Simulation summary

K2CuBiBr6 (Fm-3m) (at 2 GPa) was studied in PBE, where its hole effective mass (harmonic mean over directions) equals 0.362 mₑ.
Within PBEsol, cobalt monogermanide (Pnma) (remark: doubtful) is found to have a density of states within about 0.4 eV of the Fermi energy of 0.705 states/eV per atom.
Within LAK, MoO12W3 (I4mm) (remark: doubtful) is found to have a hole effective mass (harmonic mean over directions) of 1.621 mₑ.
Within AM05, cubic titanium carbide is found to have a density of states within about 0.2 eV of the Fermi energy of 0.150 states/eV per atom and a ⟨v_F⟩ of 5.627 10⁵ m/s.
Cu2ClI (P4mm) was studied in LDA, where its electron effective mass equals 0.22 mₑ.
CPb3 (P-4m2) (biaxially strained by +2% in the (001) plane) was studied in PET-MAD-S 1.6 (machine-learned potential), where its E_strained − E_unstrained equals 3.980 meV/atom and its direction-averaged in-plane stress σ_ip (positive for tension) equals 1.111 GPa.
Within PBE, InMnNiSn (F-43m) is found to have an enthalpy of formation of 0.3 eV/atom.
Within LDA, Ge2ZrTiO6 (P4mm) (remark: doubtful: it includes the strain energy of another functional's geometry) is found to have a relative energy vs. the Pmm2 polymorph of -9.80 meV/atom.
Mn2Mo4O17Tl (P-3m1) was studied in PBE+U, where its magnetic moment equals 0.3 μ_B/atom.
Within PBE, Br6CaCs2Sn (P4/mmm) is found to have an a-axis length of 5.846 angstrom, a lattice constant c of 11.69 angstrom, a ρ of 3.758 g/cc, an average nearest-neighbor distance of 3.144 angstrom, a shortest Sn–neighbor distance in the first coordination shell of 2.923 angstrom and a longest Sn bond length in the first coordination shell of 2.974 angstrom.
AlAs3Ga2 (P3m1) was studied in PBEsol, where its minimum optical phonon frequency ω_min at the Γ point (imaginary modes negative) equals 53.77 1/cm.
AlIn2N3 (Imm2) (under uniaxial strain of -3.6% in the [001] direction, other dimensions fixed) was studied in SevenNet-l3i5+D3(BJ) (machine-learned potential), where its E_strained − E_unstrained equals 10.80 meV/atom and its uniaxial stress σ (positive in tension) equals -7.099 GPa.